Simulation summary

Compound; Space group; Case; Method; Remark; Defect formation energy [eV]
HgZn4S2Te3; R3m; neutral Te-on-Hg antisite, 40-atom cell, from the pure elements; rMS-RPBEl; doubtful: it includes the strain energy of another functional's geometry; 2.01
AlBN2; P-4m2; neutral N vacancy (next to 2 Al and 2 B), 32-atom cell, from the pure elements; WC; doubtful: it includes the strain energy of another functional's geometry; 5.26